Simulation summary

rhombohedral La₂SeCl₂ (R-3m) by isotropic Eliashberg theory in PBEsol -> superconducting temperature by isotropic Eliashberg theory 0.0 K
orthorhombic LuZr₂N₃ (Immm) by r2SCAN meta-GGA -> net moment 0.0 μB/atom